| Crystal | Symmetry | System | Functional | Remark | Result |
|---|---|---|---|---|---|
| HfZrO4 | Pc | Cr migration by the interstitial mechanism, an ordered alloy, path: the lowest for long-range travel along one line, charge 0 | PBEsol | a change of spin could lower the barrier; a rival form or path lies close; not checked against measurements | pressure derivative of the migration barrier, dE_m/dP 3.9 Å3 |
| polar orthorhombic (Pca21) HfO2 with Si on 6.25% of the cation sites | - | stress-free, one quasi-random Hf30Si2O64 cell, uniform polarization reversal through the tetragonal structure | r²SCAN | not checked against measurements; the tetragonal structure is distorted | polarization reversal barrier 30.8 meV per formula unit; E_reversed − E_initial (dopants fixed in place) 3.1 meV per formula unit; half of the polarisation reversal 2P_s along the c-axis 39.3 μC/cm² |
| IGZO (InGaZnO4) | P2/m | (O_i–O_i) defect complex, with its cations ordered, in its lowest form at each charge | HSE06 | not checked against measurements | defect relaxation volume in charge state -2 at EF = E_VBM 16.0 Å3; Ω_rel for q = -2 with EF at the conduction-band minimum 8.6 Å3; linear strain dependence of the formation energy under in-plane biaxial tension on (001), defect charge -2, Fermi level pinned at the valence band edge -315 meV/%; dE_f/dε (uniaxial stress ∥ [100], tensile ε > 0, q = -2, EF = E_VBM) -98 meV/% |
| gaseous WF(OH)⁺ | - | quartet, cation of: fluoro(hydroxo)tungsten | ωB97X-D3(BJ) | - | r(W-F) 1.812 Å; r(W-O) 1.789 Å; F–W–O angle 166 degrees |
| the aqueous half-reaction [Cu(H2NSO3)(H2O)5]⁺ + e⁻ ⇌ [Cu(H2NSO3)(H2O)3] + 2 H2O | - | ligand, in any protonation state: sulfamate | PBE0-D3(BJ)/SMD//B3LYP-D4 with no outer waters and a literature proton hydration energy | the same calculation in ωB97M-V/SMD missed its lab check; the method's mean absolute error on like measurements is 0.38 V | standard reduction potential vs. SHE 0.50 V |
| gaseous LaCl3(SMe2)⁻ | - | doublet, anion of: trichloro(dimethyl sulfide)lanthanum | ωB97X-D3(BJ) | - | max. Hirshfeld spin on any one Cl atom 0.02; Hirshfeld spin population on the dimethyl sulfide ligand 0.12 |
| gas-phase reaction IrCp(cod) + NH3 → Ir(NH2)(cod) + CpH | - | cod: 1,5-cyclooctadiene | r2SCAN-D4//ωB97M-V | not checked against measurements; the saddle lies below the separated products; the barrier from the reactants' complex may be much higher | enthalpy of activation at 298 K (one step, relative to separated reactants) 104.9 kJ/mol |
| Ruddlesden-Popper form of Sr4Ti3O10 | - | (001) film at +3% biaxial strain, space group Aea2, the ideal Ruddlesden-Popper cell's axes a ≤ b | PBEsol on r2SCAN+rVV10 geometries | this method missed its lab check; the Ruddlesden-Popper cell can't hold tilts that may lower it | ε∞ along a 5.20; ε∞ (E ∥ b) 5.20; ε∞ along c 5.35 |
| interfacial Si dangling bond with two Si and one Ge neighbours at HfO2/SiO2 on Si0.75Ge0.25(001) coherently strained to Si | - | 0.4 Å into the Si0.75Ge0.25 from interface 1, the upper (001) face of Si0.75Ge0.25 against SiO2, total charge +1, reaction: Si-H → bare Si + H in a nearby bond | HSE06 | one path at one site in one model; the products have a lower arrangement; this method missed its lab check | back-reaction barrier, Eb,rev 0.58 eV |
| loss of one O atom from adsorbed HCO to the surface, forming CH* and O*, on Si-terminated TaSi2(10-12) | - | - | harmonic transition-state theory on r2SCAN+rVV10//rev-vdW-DF2 | the same calculation in rev-vdW-DF2 missed its lab check on barriers | log10(kf/s⁻¹) at 200 °C 10.6; log10(kf/s⁻¹) at 300 °C 11.1; log10(kf/s⁻¹) at 400 °C 11.4 |
| Si0.5Ge0.5(100)-2×1 capped with one H per dimer atom | - | etch step (*Ge)(*Si)SiH2 + H(g) → (*Si)SiH3 + *Ge• (H• breaking the Si-Ge back bond, from the Si side; once the site has reacted with 1 H2), at a site where one Si atom starts bonded to H at 1.49, H at 1.49, Si at 2.35, Ge at 2.39 Å, 1.22 nm² cell | r2SCAN+rVV10 | not checked against measurements; one random arrangement of the alloy | reaction energy ΔEr from the isolated reactants to the product -1.18 eV |
| O dangling bond (backed by one Ge) near the interface of GeO2 on Ge(001) | - | 5.0 Å into the amorphous GeO2 from interface 2, total charge 0, reaction: O-H → bare O + H on a nearby anion | HSE06 + transition-state theory with a kT/h prefactor | one path at one site in one model; not checked against measurements | log₁₀ of the forward reaction rate (s⁻¹) including zero-point energy at 125 °C -10.6; log₁₀ of the forward reaction rate (s⁻¹) including zero-point energy at 400 °C -0.7 |
| gaseous ZrCl(OMe)2 | - | name: chlorodimethoxozirconium | binary-encounter-Bethe (BEB) theory on Hartree-Fock orbitals with an ωB97M-V threshold | not checked against measurements; Hartree-Fock's electronic state may differ from DFT's | peak total electron-impact ionisation cross-section 15.9 Å²; electron energy at the peak of the ionisation cross section 79 eV |
| the reaction SiI2CH2CHCH2* → CH2CHCH2* + SiI2* on Ni-terminated δ-Ni2Si(100) (axes b < a < c) | - | - | harmonic transition-state theory on optB88-vdW//rev-vdW-DF2 | the same calculation in rev-vdW-DF2 missed its lab check on barriers; a bond is so stretched that an adsorbate may be little more than its pieces | log10 of the backward rate constant in site⁻¹ s⁻¹ at 300 °C and unit coverages 5.6 |
| a-InGaZnO (In:Ga:Zn = 10:1:1) | - | In atom (bonded to 6 O at 2.10 to 2.41 Å), defect-free, quenched sample 3 | HSE06 on r2SCAN geometries | such values missed their lab check, which had only other elements; a learned potential made the glass | ¹¹⁵In C_Q 246 MHz |
| otherwise H-covered Si(110) | - | band of the umbrella of SiH3 bonded to Ge (one mode per cell) at the reacting site after the step SiH4(g) → SiH3* + H* (at two bonded surface atoms (bare Ge and bare Ge)), 1.3 nm² cell | PBEsol | not checked against measurements; the product may have lower forms | out-of-plane IR intensity per cell 91 km/mol |